First-principles data

compound, space group, method, length of lattice vector a [angstrom], cell parameter along the c axis [angstrom]
RbMg4Bi3, P4/mmm, DFT-r2SCAN, 4.809, 11.38